Computed values

Crystal & Symmetry & Functional & Index of refraction calculated with HSE06 & Optical birefringence from the HSE06 hybrid functional & observed \\
\hline
KAgPdF6 & F-43m & HSE06, on the structure from r²SCAN, of the electrons alone & 1.605 & 0.000 & - \\
ZnBe2N2 & I-4m2 & HSE06, on the structure from r²SCAN, of the electrons alone, at long wavelengths & 2.196 & 0.155 & - \\
zinc-blende GaP & F-43m & HSE06, on the structure from r²SCAN, of the electrons alone & 2.980 & 0.000 & refractive index = 3.3 (300 K) \\
Ag3Mg8Al3S14 & P2_1 & HSE06, on the structure from HSEsol, of the electrons alone, at long wavelengths & 2.049 & 0.032 & - \\
sodium yttrium sulfide (NaYS2) & R-3m & HSE06, on the structure from r²SCAN+rVV10, of the electrons alone, at long wavelengths & 2.153 & 0.227 & - \\
MgS & F-43m & HSE06, on the structure from r²SCANh, of the electrons alone, at long wavelengths & 1.935 & 0.000 & MgS (B1, Fm-3m): refractive index = 2.271 (at 589 nm) \\
sulvanite copper niobium sulfide & - & HSE06, on the structure from r²SCAN+rVV10, of the electrons alone, at long wavelengths & 2.374 & 0.000 & - \\
lithium boron nitride (Li3BN2) & C2/m & HSE06, on the structure from r²SCAN+rVV10, of the electrons alone & 1.893 & 0.303 & - \\
Li5NCl2 & R-3m & HSE06, on the structure from r²SCAN, of the electrons alone, at long wavelengths & 1.820 & 0.018 & - \\